{"formula": "Zn substituting for Hf near the a-HfO2/a-In3GaZn2O8 interface", "case": "at a depth of 2.0 Å in amorphous HfO2 from interface 1, 8-fold coordinated by O", "xc": "TASK", "remark": "one site in one model; a metastable level in HSE06; involves a charge at which the stack's own anions bond to each other; not converged with the cell's size; the same calculation in HSE06 missed its lab check", "transition level above valence band of amorphous In3GaZn2O8 (+2/+1) [eV]": 0.29}
{"formula": "O_i near the a-Al2O3/a-In3GaZn2O8 interface", "case": "interface 2, 7.3 Å into a-In3GaZn2O8, bonds to 1 In + 1 O + 1 Zn (q = +2) and to 2 In + 2 Zn (q = -2)", "xc": "HISS", "remark": "one site in one model; a metastable level in HSE06; not converged with the cell's size; the same calculation in HSE06 missed its lab check", "transition level above valence band of amorphous In3GaZn2O8 (+2/+1) [eV]": 1.44}